| Compound | Symmetry | System | Functional | Remark | Result |
|---|---|---|---|---|---|
| InGaAl2P4 | R3m | -1.5% uniaxial strain along [0001] | DFT-LDA | - | hole mass (harmonic mean over directions) 0.345 m_e |
| ScInAlN3 | P3m1 | +1.5% uniaxial strain along [11-20], other dimensions held | r²SCAN | - | hole mass (harmonic mean over directions) 0.810 m_e; energy relative to the unstrained cell 3.075 meV/atom; uniaxial stress, positive in tension 5.979 GPa |
| WMo3S8 | Imm2 | +1.5% uniaxial strain parallel to [100] | GFN1-xTB (tight binding) | doubtful | hole mass (harmonic mean over directions) 1.230 m_e |
| YSc3GaN5 | Cm | on the lattice of YSc3InN5 | GGA-PBEsol | - | hole mass (harmonic mean over directions) 0.488 m_e |
| Pb4Zr2Sb2O13 | Imm2 | - | GGA-PBEsol | - | hole mass (harmonic mean over directions) 0.889 m_e |
| Hf3Si3N8 | R3 | - | r2SCAN+rVV10 | - | hole mass (harmonic mean over directions) 1.536 m_e |
| LT-TiPtGe | - | biaxially strained by +1.6% in the (001) plane | GLLB-SC | - | hole mass (harmonic mean over directions) 0.615 m_e |
| Sr2BiAsO6 | I4/m | - | GGA-PBE | - | hole mass (harmonic mean over directions) 0.979 m_e |
| hafnium(IV) oxide (HfO2) | P42/mnm | at the lattice parameters of TiO2 | GGA-PBEsol | - | hole mass (harmonic mean over directions) 2.290 m_e |
| InGaO3 | R32 | biaxially strained by -2% in the (0001) plane | GGA-PBEsol | doubtful | hole mass (harmonic mean over directions) 2.132 m_e |
| Ge2As2Te5 | P-3m1 | +1% uniaxial strain parallel to [11-20] | rev-vdW-DF2 | doubtful: the gap is so narrow that the bands may be inverted | hole mass (harmonic mean over directions) 0.064 m_e |
| Zr3TiSe8 | Amm2 | - | DFT-LDA | - | hole mass (harmonic mean over directions) 0.251 m_e |
| PbZnS2 | R3m | - | DFT-LDA | - | hole mass (harmonic mean over directions) 0.555 m_e |
| PbAl2HfO6 | P4/mmm | at 4 GPa | GGA-PBEsol | doubtful | hole mass (harmonic mean over directions) 0.455 m_e |
| HfZr3O8 | Amm2 | +0.5% biaxial strain in the (010) plane | GGA-PBE | doubtful | hole mass (harmonic mean over directions) 1.221 m_e |
| NbVO5 | Cm | biaxially strained by -3.6% in the (001) plane | GGA-PBE | doubtful | hole mass (harmonic mean over directions) 1.914 m_e |
| Na2HgO2 | I4/mmm | biaxially strained by +0.8% in the (001) plane | WC | doubtful | hole mass (harmonic mean over directions) 1.917 m_e |
| Ca2SnTeO6 | C2/m | +1% biaxial strain in the (001) plane | GGA-PBE | doubtful | hole mass (harmonic mean over directions) 1.103 m_e |
| BaPbSr2Hf4O12 | I4/mmm | +0.5% biaxial strain in the (001) plane | GGA-PBEsol | doubtful | hole mass (harmonic mean over directions) 1.280 m_e |
| GeSi5 | Pmma | -2.4% [010] uniaxial strain, lateral dimensions fixed | GGA-PBE | - | hole mass (harmonic mean over directions) 0.203 m_e; energy relative to the unstrained cell 6.681 meV/atom; uniaxial stress, positive in tension -4.381 GPa |
| Al4Sb3As | P-43m | - | GGA-PBE | - | hole mass (harmonic mean over directions) 0.165 m_e; shear modulus (Hill average) 30.88 GPa; Young's modulus (Hill average) 77.56 GPa; elastic constant C11 82.07 GPa; elastic constant C12 38.43 GPa |
| cubic Pb2LuNbO6 | - | - | PBE+rVV10L | doubtful | hole mass (harmonic mean over directions) 1.663 m_e |
| Al5BN6 | R3 | biaxially strained by +0.5% in the (0001) plane | GGA-PBEsol | - | hole mass (harmonic mean over directions) 0.677 m_e; energy relative to the unstrained cell 0.681 meV/atom; mean in-plane stress, positive in tension 2.395 GPa |
| Sr2ZrSnO6 | C2/m | - | GGA-PBE | doubtful | hole mass (harmonic mean over directions) 2.181 m_e |